Computed values

Compound & Symmetry & System & Theory & Result \\
\hline
In2GaAlO6 & R-3 & (11-20) surface, 5.3 Å film & GGA-PBE & conduction band minimum below the vacuum level 4.86 eV \\
D022 TiAl3 & I4/mmm & (100) surface, 9.6 Å film & LDA & vacuum work function 4.42 eV \\